Computed values

At the r2SCAN+rVV10 level, elpasolite BiCl6Cs2Na shows a pressure derivative of the highest mode frequency of 14.5 cm-1/GPa, a Grüneisen parameter of the highest-frequency mode of 1.19, a lowest mode Grüneisen parameter γi, excluding modes below 50 cm-1 of 0.1 and an elastic bulk modulus of 24 GPa.